clean W(110), full inhibitor layer of pyrrole (bound by pyrrole → C4H4N* + ½ H2), lateral cell area 1.48 nm², 4.7 molecules per square nanometre by r2SCAN+rVV10 (remark: the full layer is unfavourable at 200 °C and 100 Pa) -> average C-W distance in the surface bonds 2.38 Å, average N-W distance in the surface bonds 2.09 Å, mean Bader charge of the largest adsorbed fragment of a molecule -0.98 e, inhibitor-induced change in the dipole moment of the cell, relative to the uninhibited surface, positive if its positive end points away from the surface 1.20 e Å